* F1 K3 O4 Se1 in I4/mcm: r²SCAN optical permittivity ε_opt 2.33, phonon contribution to the static permittivity 4.93, refraction index 1.53, birefringence 0.011, sub-gap reflectivity R 0.043, electronic polarizability α_e 11.1 Å³ per formula unit
* La1 Mn2 O5 in Pbam: r2SCAN+U La rms displacement from equilibrium along a, ⟨u_a²⟩^(1/2), at 298 K 0.064 angstrom, rms vibrational amplitude of La in the b direction at 298 K 0.058 angstrom, u_rms of La along c at 298 K 0.070 angstrom, Mn rms displacement from equilibrium along a, ⟨u_a²⟩^(1/2), at 298 K 0.068 angstrom, rms vibrational amplitude of Mn in the b direction at 298 K 0.057 angstrom, u_rms of Mn along c at 298 K 0.055 angstrom